{"compound": "(0001) surface of β-Si3N4 with NH2 and NH coverages of 6.0 and 6.0 nm⁻²", "system": "N atom (in ClH7HfN3Si; bonded to H, Si and Hf) of the adsorbed product of the step Hf-N-H* + SiH2Cl2 → Hf-N-SiH2Cl* + HCl (earlier: HfCl4 binds at N-H and loses Cl as HCl, then NH3 replaces the grafted group's Cl with NH2, releasing HCl (three times)), at a coverage of 0.67/nm²", "method": "HSE06 ΔSCF on r²SCAN+rVV10 geometries", "remark": "its lab check passed, but had no case like this; the product may have lower forms", "core-level N 1s binding energy (from the vacuum level of the adsorbate-free surface, calibrated to one measured line) [eV]": 399.94, "core-level N 1s binding-energy shift (relative to the substrate's own line) [eV]": -0.50}
{"compound": "gas-phase dissociation MoO2Cl2(OMe2) → MoO2Cl2 + Me2O", "method": "ωB97M-V//ωB97X-D3(BJ)", "remark": "not checked against measurements", "bond dissociation energy at 0 K [eV]": 0.48}